{"compound": "amorphous In-Ga-Zn oxide (In:Ga:Zn = 4:1:1)", "system": "In atom (bonded to 5 O; 3.12 Å from the defect) at interstitial H (charge -1; as H on metal; nearest metals Zn at 1.7 Å, In at 1.9 Å, In at 3.1 Å, Zn at 3.2 Å and In at 3.2 Å)", "method": "DFT-r2SCAN", "remark": "such values missed their lab check, which had only other elements; a learned potential made the glass; usually not the lowest form at this charge", "indium-115 quadrupolar coupling C_Q [MHz]": 69, "quadrupolar asymmetry parameter ηQ": 0.68}
{"compound": "amorphous mixed oxide of indium, gallium and zinc in the atomic proportions 2:1:3", "system": "In atom (bonded to 5 O at 2.10 to 2.28 Å), defect-free quenched configuration #4", "method": "DFT-r2SCAN", "remark": "such values missed their lab check, which had only other elements; a learned potential made the glass", "indium-115 quadrupolar coupling C_Q [MHz]": 256, "quadrupolar asymmetry parameter ηQ": 0.61}